DFT results

Within LC-ωPBE-D3(BJ)/SMD//B3LYP-D4, Si–O bond cleavage by aqueous HF2⁻ in the low-k organosilicate cluster model Si(CH3)(OH)2-OSiH3 (1 further explicit water, etchant at 1 mol/L, associative path) (remark: this method missed its lab check; with so few waters the barrier may be far off) is found to have an effective activation Gibbs energy at 25 °C (maximum rise above the lowest preceding minimum, reactants included) of 62.0 kJ mol⁻¹ and a log10 of the reaction rate per bond in 1/s from the Eyring equation at 25 °C with 1 M etchant of 1.9. Within HISS, the W-vacancy pair (WHf–VO) in monoclinic HfO2 (on the O site with 4 Hf neighbours at a mean 2.20 Å, net spin 2 μB at charge +2 and 1 μB at charge +1, in a metastable form at charge +2) (remark: the host also self-traps holes; such barriers missed their lab check, and real ones can be far lower) is found to have a classical hole-capture energy barrier from the crossing of the configuration-coordinate curves, initial charge +1 of 1.80 eV and an activation barrier for capture of a hole at charge +1, Marcus model of 1.43 eV. An O atom (bonded to 1 In and 2 Ga; 3.82 Å from the defect) at an O vacancy holding one H (charge +1; as H on metal; the missing O was bonded to 3 In; nearest metals In at 2.0 Å, In at 2.1 Å, In at 2.4 Å, Ga at 3.1 Å and Zn at 3.3 Å) in amorphous InGaZnO_x (In/Ga/Zn molar ratio 2/3/1) was studied in r2SCAN (remark: such values missed their lab check; a learned potential made the glass; the sign means little, as η is near 1), where its electric quadrupole coupling constant C_Q of the O-17 nucleus equals -5.42 MHz and its quadrupolar asymmetry equals 0.94. Within r²SCAN with HSE06 band edges, substitutional Sn on the Ti site (SnTi) in anatase TiO2 [I41/amd, no. 141] (remark: a further charge may be stable) is found to have a maximum stable charge state of 1 e. Within HSE06, Hf on Al's site in α-Al2O3 [R-3c] (charge -1) is found to have a minimum principal value of the onsite force-constant tensor Φii of the hafnium atom of 30.4 eV/Å², an intermediate principal value of the onsite force-constant tensor Φii of the hafnium atom of 35.5 eV/Å² and an on-site spring constant k_max of hafnium in the direction of greatest stiffness of 35.5 eV/Å². the third transition state in the aqueous cleavage of the Si-H bond of SiH2(OH)-H by OH⁻ (3 further explicit waters, etchant at 1 mol/L, associative path; at this point: H transfer) was studied in ωB97M-V/SMD//B3LYP-D4, where its intrinsic atomic orbital (IAO) charge on the Si center equals 1.35 e and its IAO charge on the leaving H equals -0.42 e. The reaction O-SiH3* + HCOOH → O-SiH2(O2CH)* + H2 (co-reactant's ligand exchange; following O-H* + SiH3(NiPr2) → O-SiH3* + HNiPr2; the grafted Si is bonded to one O of the surface) on OH-terminated α-cristobalite SiO2(101) with 4.9 OH nm⁻² as single silanols (1.63 nm² cell) was studied in r²SCAN+rVV10, where its length of the newly formed Si–O bond in the product equals 1.67 angstrom. Within HISS, the Hf-vacancy pair (HfGa–VO) in monoclinic Ga2O3 (on the Ga site with 6 O neighbours at a mean 2.00 Å and the O site with 3 Ga neighbours at a mean 1.87 Å, net spin 1 μB at charge +2 and 0 μB at charge +1, in a metastable form at charge +2) (remark: one charge is never the lowest (negative U); the pair isn't bound at some charges; the host also self-traps holes; such values missed their lab check) is found to have an emission linewidth at 0 K for hole capture by the +1 charge state of 0.53 eV. Within HISS, a Si dangling bond (backed by two C and one N) with an added O near the nitrided SiO2/4H-SiC(11-20) interface (0.7 Å into the 4H-SiC from interface 2) (remark: one site in one model; the site was built around H, so may be tight; a lower structure may be missing; the passivant also bonds to other atoms; not checked against measurements) is found to have a binding energy of O relative to a free O atom (positive if bound), charge state +1 before and after binding of 2.52 eV. An ordered monolayer of the carboxylic acid C19H38O2 (R-COOH → RCOO* + H*, R = octadecyl, H* on a surface anion) on clean rutile GeO2(110) was studied in optB88-vdW on rev-vdW-DF2 geometries (remark: this kind of calculation missed its lab check; sensitive to the slab's thickness), where its grafting density giving the lowest per-molecule energy (of 2.8, 3.74 and 4.2) equals 3.74 molecules/nm². An O atom (bonded to 4 Zn; 2.78 Å from the defect) at an O vacancy holding one H (charge -1; as H on metal; the missing O was bonded to 2 Ga and 1 Zn; nearest metals Ga at 1.4 Å, Ga at 1.6 Å, Zn at 1.7 Å, Zn at 3.2 Å and Zn at 3.3 Å) in amorphous Ga-Zn oxide (Ga:Zn = 1:5) was studied in r2SCAN (remark: not checked against measurements; a learned potential made the glass; it may ionize in a larger cell; metals trap two of the electrons, and in HSE06 such forms are almost never as stable as charge +1; without the cell's charged background, about 0.2 eV higher per unit of positive charge; with the core hole its sign may differ), where its initial-state ΔBE(O 1s) vs. the O mean in the defect-free film equals -0.28 eV and its initial-state chemical shift of the O 1s XPS binding energy from the same atom's defect-free value equals -0.04 eV. Within PBEsol on HSE06 geometries, Au on Al's site in wurtzite AlN [P63mc] (charge +2, spin 1, about C3v symmetry, nucleus: Al with 4 N at 1.86 to 1.92 Å, 1.92 Å from the atom with the most spin, mean of 3 alike) (remark: the sign means little, as η is near 1) is found to have a ²⁷Al CQ of 6.60 MHz. Within rev-vdW-DF2//r²SCAN+rVV10, the reaction HF(g) → HF(surface, split or whole) on diamond(111), with one H on each top C atom, after adsorbing 6.8 HF per nm² (0.88 nm² cell) (remark: r2SCAN+rVV10 missed its lab check on metals; a rebuilt layer, which a real surface needn't reach) is found to have a mean energy of reaction for building up this coverage from zero of 0.08 eV and an interval-averaged reaction energy (coverage from 4.6/nm² to the current coverage) of -0.46 eV. Within LC-ωPBE-D3(BJ)/SMD//B3LYP-D4, aqueous oxidation of an edge SiH(OH)-Si linkage in an H-terminated 10-atom Si cluster that represents the (100) surface, by H2O2 in the presence of HCl (3 further explicit waters, etchant at 1 mol/L, its parts already together, multistep oxidation) (remark: this method missed its lab check; the change with temperature is unreliable) is found to have a log10 of the pseudo-first-order Eyring rate constant per bond in s⁻¹ at 80 °C and 1 mol/L preassociated etchant of -5.6. An ordered monolayer of the carboxylic acid C9H18O2 (R-COOH → RCOO* + H*, R = octyl, H* on a surface anion) on clean MgO(100) (3.25 molecules per nm², 2 per cell) was studied in rev-vdW-DF2, where its no. of gauche bonds in tails equals 0 per cell, its average number of bonds to the surface equals 2 per molecule and its mean molecule–substrate oxygen–magnesium bond distance equals 2.08 angstrom. Within LAK on r²SCAN geometries, an O atom (bonded to 3 In; 3.93 Å from the defect) at interstitial H (charge -1; as a hydroxyl; nearest metals In at 2.6 Å, Zn at 2.8 Å, In at 2.8 Å, In at 2.9 Å and In at 3.0 Å) in amorphous InGaZnO_x (In/Ga/Zn molar ratio 3/1/1) (remark: such values missed their lab check; a learned potential made the glass; it may ionize in a larger cell; metals trap two of the electrons, and in HSE06 such forms are almost never as stable as charge +1; includes a lasting rearrangement of the glass) is found to have an electric quadrupole coupling constant C_Q of the O-17 nucleus of 4.71 MHz.